We ran DFT-r2SCAN on IrO₄Pt (Cmmm, #65) (remark: the magnetic order is undecided) and found that its net spin moment is 0.00 Bohr magnetons per atom. When B₂BeC₂ (P4̄m2, #115) is calculated with DFT-PBE, the formation energy is 0.05 eV atom⁻¹. We ran DFT-r2SCAN on Re5Os3Pd4 (P3m1) and found that its formation energy is -0.03 eV atom⁻¹. When Gd(OH)2Cl·H2O (P21/m) is calculated with r2SCAN+rVV10, the volume is 10.8 Å³/atom.